{"compound": "SrHfO3", "space_group": "Pnma", "system": "(100) surface, 5.8 Å film", "method": "DFT (r2SCAN)", "electron affinity [eV]": 1.44}